| Formula | Space group | Method | ρ_calc [g/cm^3] | ΔE vs. competing phases [meV atom⁻¹] | Electronic DOS g(EF) [per eV per atom] |
|---|---|---|---|---|---|
| SmPtAl | Pnma | DFT (r2SCAN) | 10.14 | -54 | 0.56 |